According to r2SCAN, cleavage fracture on (110) planes in rhodium metal in Fm-3m, #225 (cut between atomic planes 1.34 Å apart) (remark: r2SCAN probably overstates the clean faces' magnetism) has a traction (at a rigid opening of 0.15 Å) of 19.5 GPa, a traction (at a rigid opening of 0.3 Å) of 29.3 GPa, a traction (at a rigid opening of 0.45 Å) of 33.1 GPa, a traction (at a rigid opening of 0.55 Å) of 33.7 GPa, a traction (at a rigid opening of 0.6 Å) of 33.6 GPa and a traction (at a rigid opening of 0.8 Å) of 31.6 GPa.
At the RPBE ΔSCF on r2SCAN+rVV10 geometries level, a C atom (bonded to H and 2 N; C-N 1.33 to 1.35 Å) of intact adsorbed 1,2,4-triazole on bare Cu(111) (coverage 1.14 per nm²) (remark: its lab check passed, but had no case like this) shows a core-level C 1s binding energy (from the Fermi level, calibrated to one measured line) of 286.00 eV.
At the LAK on r2SCAN geometries level, a Zn atom (bonded to 4 O and 1 H; to 4 O without the defect; 2.06 Å from the defect) at interstitial H (charge -1; as H on metal; nearest metals Ga at 1.6 Å, Zn at 2.1 Å, Ga at 2.6 Å, Zn at 2.7 Å and Ga at 3.1 Å) in a-InGaZnO (In:Ga:Zn = 1:1:2) (remark: such values missed their lab check; a learned potential made the glass; usually not the lowest form at this charge) shows a quadrupole coupling C_Q of ⁶⁷Zn of 16.5 MHz.
According to transition-state theory on r2SCAN+rVV10, the reaction Si3H8(g) → Si2H5* + SiH3* (dissociative adsorption) at two neighbouring rebonded atoms at a step's foot (bare Si and bare Si) on otherwise H-covered Si(001)-2×1 with rebonded SB steps (4.73 nm² cell) (remark: this method missed its lab check on barriers; a barrierless path may exist) has a log10 of the rate constant of crossing the barrier in s⁻¹ (from the adsorbed state, 800 °C) of 11.1 and a log10 of the rate constant of crossing the barrier in s⁻¹ (from the adsorbed state, 1000 °C) of 11.2.
According to harmonic transition-state theory on r2SCAN+rVV10//rev-vdW-DF2, SiHI2* → SiI2* + H* on C49 TiSi2(021) (Si-terminated, a < c < b setting) (remark: the same calculation in rev-vdW-DF2 missed its lab check on barriers; an adsorbate has partly split; a lower path, on which other bonds change too, may exist) has a log10 of the backward rate constant in s⁻¹ (300 °C, per site at unit coverages) of 6.4.
At the B3LYP-D4/C-PCM level, Si-Si oxidation in the Si(OH)3-SiH3 silicon cluster model by Cl2(aq) (3 further explicit waters, etchant at 1 mol/L, one-step oxidation) (remark: this method missed its lab check) shows a Gibbs energy rise at 25 °C (between the two points that set ωB97M-V's barrier) of 62.7 kJ/mol.
According to ωB97M-V//ωB97X-D3(BJ), the gas-phase dissociation Ni(MeCp)(OH)⁺ → Ni(MeCp)⁺ + OH (remark: not checked against measurements; spin-contaminated; a ground state's spin is unsure) has a dissociation energy at 0 K of 2.89 eV.
According to r2SCAN, an In atom (with a share of the trapped electrons; neighbours O at 2.16, 2.19, 2.19, 2.25 and 2.55 Å; nearest metal Zn at 2.63 Å; 2.0 Å from the defect) at an O vacancy (charge 0; the missing O was bonded to 1 In, 1 Ga and 2 Zn; nearest metals Zn at 1.8 Å, Ga at 1.9 Å, In at 2.0 Å, Zn at 2.5 Å and Zn at 3.7 Å) in amorphous InGaZnO4 (cooled at 270 K/ps) (remark: such values missed their lab check, which had only other elements; a learned potential made the glass) has a quadrupole coupling C_Q of ¹¹⁵In of -185 MHz and a field-gradient asymmetry η of 0.83.
At the HSE06 level, polar orthorhombic (Pca21) HfO2 with Al on 6.25% of the cation sites, Ti on 3.12% of the cation sites and compensating vacancies on 1.56% of the O sites (stress-free, one quasi-random Hf29Al2TiO63 cell, single domain, axis 1 the long one and 3 along the polarization as counted from fluorite) (remark: not checked against measurements) shows a piezoelectric constant e33 of -1.58 C/m², a piezoelectric constant e31 of -2.49 C/m², a piezoelectric constant e32 of -1.78 C/m², a piezoelectric constant e15 of -0.42 C/m² and a piezoelectric constant e24 of 0.83 C/m².
According to PBEsol, the band of the rock of CH2 bonded to C and S (mixed with the rock of CH3 bonded to C; one mode per cell) at the reacting site after the step EtSH → SEt* + H* (EtSH dissociates at a bond to H) on clean (110) surface of molybdenum (1.1 nm² cell) (remark: not checked against measurements; the product may have lower forms) has an infrared intensity (per cell, field normal to the surface) of 0.1 km/mol.
At the r2SCAN level, an O atom (bonded to 3 In and 1 Zn; 2.82 Å from the defect) at interstitial H (charge -1; as a hydroxyl; nearest metals In at 2.4 Å, Zn at 2.5 Å, In at 2.5 Å, In at 2.8 Å and In at 2.9 Å) in a-InGaZnO (In:Ga:Zn = 4:1:1) (remark: such values missed their lab check; a learned potential made the glass; metals trap two of the electrons, and in HSE06 such forms are almost never as stable as charge +1; includes a lasting rearrangement of the glass) shows a quadrupole coupling C_Q of ¹⁷O of 2.06 MHz and a field-gradient asymmetry η of 0.34.
According to rev-vdW-DF2, B_Se defect in a free-standing 2H-WSe2 monolayer (remark: such values missed their lab check) has a transition level above valence band (+1/0) of -0.20 eV, a transition level below conduction band (+1/0) of 1.80 eV, a transition level relative to the vacuum level (+1/0) of -5.51 eV, a transition level above valence band (0/-1) of 0.57 eV, a transition level below conduction band (0/-1) of 1.03 eV and a transition level relative to the vacuum level (0/-1) of -4.74 eV.
According to ωB97M-V//PBE0-D3(BJ), the gas-phase reaction Sn(tBu)4 → Sn(tBu)3 + tBu has a bond dissociation enthalpy at 298 K of 245.3 kJ/mol, a Gibbs energy of reaction at 298 K and 1 bar of 175 kJ/mol, a Gibbs energy of reaction at 500 K and 1 bar of 128 kJ/mol and a Gibbs energy of reaction at 700 K and 1 bar of 83 kJ/mol.
According to r2SCAN, an In atom (bonded to 5 O; 3.99 Å from the defect) (the lower in shift of 2 such) at an O vacancy (charge 0; the missing O was bonded to 4 In; nearest metals In at 2.0 Å, In at 2.0 Å, In at 2.4 Å, In at 2.7 Å and In at 4.0 Å) in am-In2O3 (remark: not checked against measurements; a learned potential made the glass; it may ionize in a larger cell; with the core hole its sign may differ) has an initial-state In 1s binding-energy shift (relative to its element's mean in the defect-free film) of -0.10 eV and an initial-state In 1s binding-energy shift (relative to the same atom without the defect) of 0.00 eV.
According to r2SCAN + defect scattering theory, a Si_{Nb} center in niobium trialuminide in I4/mmm, #139 (D022 structure) (remark: not checked against measurements; only the initial slope, as a whole at.% may add far less; may not be converged with the cell's size) has a residual resistivity in the dilute limit (averaged over directions) of 617 μΩ cm per at.%, a residual resistivity in the dilute limit (along a) of 671 μΩ cm per at.% and a residual resistivity in the dilute limit (along c) of 508 μΩ cm per at.%.
According to r2SCAN+rVV10, the reaction OH* + EtOH → OEt* + H2O (EtOH = ethanol) on amorphous HfO2 with 6.7 OH/nm² (1.19 nm² cell) (remark: this method missed its lab check on barriers; one patch of a glass that a learned potential made) has an activation barrier (from the adsorbed state) of 0.57 eV and a transition-state energy (relative to the separated reactants) of -0.63 eV.
At the HSE06 level, a V_{N} center in wurtzite aluminum nitride in P63mc, #186 (charge +2, spin 1/2, about C3v symmetry, nucleus: Al with 3 N at 1.83 to 1.84 Å, with the most spin, mean of 3 alike) (remark: the isotropic part lacks core polarization) shows an isotropic ²⁷Al hyperfine coupling a of 44.9 MHz and an axial ²⁷Al hyperfine coupling b (A∥ = a + 2b) of 11.6 MHz.
According to PBEsol, the (110) twin boundary in B20 CoSi (remark: not checked against measurements; a lower structure may exist) has a grain boundary energy of 1.160 J/m².
According to r2SCAN+rVV10, HfCl4 adsorbed on a full inhibitor layer of benzotriazole (bound by benzotriazole → C6H5N3*; 1.9 per nm²) on bare ruthenium(0001) (1.57 nm² cell) has a shortest distance from the molecule's Cl to the surface's Ru of 2.47 Å, a shortest distance from the molecule's Hf to the surface's Ru of 2.94 Å, a shortest distance from the molecule's Hf to an inhibitor's N of 2.05 Å, a height of the precursor's Hf above the undisturbed layer's top heavy atom of -0.8 Å and a net Bader charge of the adsorbed molecule of -0.24 e.
According to rev-vdW-DF2, substitutional In at a top-layer Si site of the Si-terminated NbSi2(10-12) surface (remark: this method missed its lab check on pure metals) has a substitution energy (In taken from gaseous InH3 minus 3/2 H2, Si returned to solid Si) of -1.59 eV and a segregation energy (from the like site 4.1 Å deep, negative if this site is favored) of -1.35 eV.
According to r2SCAN-D4//ωB97X-D3(BJ), the gas-phase dissociative ionization e⁻ + ZrCp(OH) → Zr(OH) + Cp⁺ + 2 e⁻ (remark: not checked against measurements) has a thermochemical threshold energy at 0 K of 12.82 eV.
At the PBEsol ΔSCF on r2SCAN+rVV10 geometries level, a surface Ru atom (bonded to 6 Al and 4 Ru, and to O of the adsorbate; 0.1 Å above the adsorbate-free surface's top heavy atom; one of 2 alike) beside reacted W(CO)6 (split into C4O4W (on Al and Ru) and 2 × CO (on Ru)) on bare RuAl (110) substrate (coverage 1.00 per nm²) (remark: its lab check passed, but had no case like this; its calibration, in a metal, may not carry over; other products may be lower) shows a core-level Ru 3d5/2 binding energy (from the Fermi level, calibrated to one measured line) of 278.68 eV.
At the r2SCAN+rVV10//rev-vdW-DF2 level, Al(CH3CH(CH3)O)* decomposition to Al* and CH3CH(CH3)O* on aluminum-terminated Al3Ti(110) (remark: the same calculation in rev-vdW-DF2 missed its lab check; may include the slab's own magnetism) shows an activation barrier from the adsorbed reactant of 0.53 eV.
According to CCSD(T)//ωB97X-D3(BJ), the splitting of a free S2Cl2 molecule into neutral SSCl and Cl fragments (parent molecule: disulfur dichloride) (remark: not checked against measurements) has a bond dissociation energy at 0 K of 2.09 eV.
At the HISS level, interstitial H near the interfaces of HfO2 over SiO2 on Si(001) (6.5 Å into the Si from interface 1, the upper (001) face of Si against SiO2, bonded to 2 Si at charge +1, bonded to 1 Si at charge -1) (remark: one site in one model; its depth differs with its charge; the same calculation in HSE06 missed its lab check) shows an effective correlation energy U (charge 0) of -0.19 eV.
According to ωB97M-V//ωB97X-D3(BJ), the insertion GaF3(g) + SiF2(g) → Ga(SiF3)F2(g) has a reaction enthalpy at 298 K of -221.1 kJ/mol, a Gibbs energy of reaction at 100 °C and 1 bar of -161.7 kJ/mol, a Gibbs energy of reaction at 200 °C and 1 bar of -145.1 kJ/mol, a Gibbs energy of reaction at 300 °C and 1 bar of -128.6 kJ/mol and a Gibbs energy of reaction at 400 °C and 1 bar of -112.1 kJ/mol.
At the RPBE//rev-vdW-DF2 level, MoF6/t-MoSi2(112) (Si-terminated) (remark: the same calculation in rev-vdW-DF2 missed its lab check) shows an adsorption energy (negative if bound) of -1.92 eV and a formation energy (against Mo(s), HF(g) and H2(g)) of -3.06 eV.
At the rev-vdW-DF2 level, an adatom of Na on free-standing monolayer 2H-WS2 (remark: a shallow level, mostly set by the cell's size; depends on the cell's size; such values missed their lab check) shows a transition level above valence band (+1/0) of 1.44 eV, a transition level below conduction band (+1/0) of 0.42 eV and a transition level relative to the vacuum level (+1/0) of -4.49 eV.
At the transition-state theory on optB88-vdW//r2SCAN+rVV10 level, the reaction OH* + OctPO3H2 → C8H18O3P* + H2O (OctPO3H2 = octylphosphonic acid) on amorphous Al2O3 with 7.2 OH/nm² (2.22 nm² cell, gas at 10 Pa) (remark: r2SCAN+rVV10 missed its lab check on sticking probabilities; includes a surface proton's move; no saddle was found; one patch of a glass that a learned potential made; other bonds change too; the path is probably at a poor site; the slab has a lower form; with estimated vibrations) shows a log10 of the net rate per site in s⁻¹, ignoring competing reactions (150 °C) of -3.0, a log10 of the net rate per site in s⁻¹, ignoring competing reactions (250 °C) of 0.7, a log10 of the net rate per site in s⁻¹, ignoring competing reactions (350 °C) of 2.9 and a log10 of the net rate per site in s⁻¹, ignoring competing reactions (450 °C) of 4.0.
At the optB88-vdW//rev-vdW-DF2 level, the Hf(NH2)I4 adsorbate on the Hf/N-terminated HfN(100) facet (remark: the same calculation in rev-vdW-DF2 missed its lab check; the program warned about an electronic state) shows a formation energy (against Hf(s), HI(g), NH3(g) and H2(g)) of -11.36 eV.
According to HSE06, a Cu_{i} center in rock-salt magnesium oxide (in the lowest form on its migration path) (remark: not checked against measurements) has a relaxation volume (charge +1, Fermi level at the valence band top) of 20.6 Å³ and a relaxation volume (charge +1, Fermi level at the conduction band bottom) of 30.9 Å³.
At the HSE06 level, the V_{Si}-V_{C} complex in 3C-silicon carbide (3C polytype, charge 0, spin 1, about C3v symmetry, nucleus: Si with 4 C at 1.83 to 1.91 Å, 1.83 Å from the atom with the most spin, mean of 3 alike) shows a net spin on the atom (in its Voronoi cell) of 0.002 electrons, a net s spin on the atom (in its PAW sphere) of -0.003 electrons, a net p spin on the atom (in its PAW sphere) of -0.006 electrons and a net d spin on the atom (in its PAW sphere) of 0.007 electrons.